DFT results

compound & symmetry & system & theory & shear modulus [GPa] & modulus of elasticity in tension [GPa] \\
\hline
monoclinic Re$_3$B & C2/m & spin polarization neglected & DFT (r2SCAN) & 148 & 392 \\
tetragonal Sr$_3$Si$_2$O$_7$ & I4/mmm & - & DFT-PBE & 93.1 & 230 \\
YZnSi & I41md & - & DFT (r2SCAN) & 68 & 164 \\
tetragonal NaOsGe$_4$ & I4/mcm & spin polarization neglected & DFT (r2SCAN) & 42 & 100 \\
triclinic Hg$_3$WO$_6$ & P$\bar{1}$ & - & r²SCAN+rVV10 & 15 & 40 \\
Pd2AgTe & Fm-3m & - & r²SCAN+rVV10 & 26 & 73 \\
trigonal LiAl(CO$_3$)$_2$ & P$\bar{3}$1c & - & DFT (r2SCAN) & 46 & 118 \\
orthorhombic ScNiSi$_2$ & Cmcm & - & DFT (r2SCAN) & 65 & 168 \\
tetragonal ZrNb$_5$Sn$_2$ & P$\bar{4}$m2 & - & DFT-PBE & 27 & 76 \\
double perovskite Cs$_2$NaScBr$_6$ & - & - & DFT (r2SCAN) & 11 & 28 \\
tetragonal TaW$_4$Sb$_4$ & I4/m & - & DFT (r2SCAN) & 68.4 & 175 \\
zincblende CdO & - & - & r²SCAN+rVV10 & 13 & 38 \\
orthorhombic Ti$_3$NbSb$_2$ & Immm & - & DFT-PBE & 39 & 106 \\
hexagonal NiPdSi & P$\bar{6}$2m & - & DFT (r2SCAN) & 70 & 188 \\
tetragonal Y$_2$MgCu$_2$ & P4/mbm & - & DFT (r2SCAN) & 13 & 35 \\
tetragonal MgHfN$_2$ & I4$_1$/amd & - & DFT (r2SCAN) & 158 & 377 \\
Eu2ScNbO6 & C2/m & - & DFT (r2SCAN) & 77 & 201 \\
Li3SbS3 & R3c & - & DFT (r2SCAN) & 20.1 & 50 \\
Gd2CH2 & P-3m1 & - & DFT (r2SCAN) & 62 & 151 \\
tetragonal CoO$_2$ & I4/m & - & DFT (r2SCAN) & 53 & 143 \\
trigonal Ta$_3$WC$_2$As$_2$ & P3m1 & - & DFT (r2SCAN) & 109 & 282 \\
BaTeO3 & P21/m & - & DFT (r2SCAN) & 23 & 60 \\
tetragonal MgMnPd$_2$Te$_2$ & P$\bar{4}$m2 & - & DFT (r2SCAN) & 21 & 57 \\
trigonal Li$_4$Sc$_2$P$_3$Cl & P$\bar{3}$m1 & - & DFT (r2SCAN) & 33 & 80 \\
orthorhombic CoB & Pnma & - & DFT (r2SCAN) & 165.1 & 424 \\
rhombohedral ScNiBe$_2$ & R$\bar{3}$m & - & DFT-PBE & 58 & 149 \\
hexagonal Lu$_3$Pt$_2$CuIn$_3$ & P$\bar{6}$2m & - & DFT (r2SCAN) & 48 & 125 \\
NiCoSe2 & P-3m1 & - & DFT-PBE & 32 & 88 \\
hexagonal TbIrBi & P6$_3$mc & - & DFT (r2SCAN) & 29 & 79 \\
tetragonal LiLuO$_2$ & I4$_1$/amd & - & DFT (r2SCAN) & 66 & 165 \\
trigonal NiPdBi$_2$ & P$\bar{3}$m1 & - & DFT (r2SCAN) & 31 & 86 \\
orthorhombic RbZnScF$_6$ & Pmma & - & DFT (r2SCAN) & 40 & 104 \\